Simulation summary

Formula	Space group	System	Method	Calculated band-gap energy [eV]
AgBaLaS3	P2_1/m, no. 11	(010) face, 8.5 Å thick	DFT-HSE06	2.8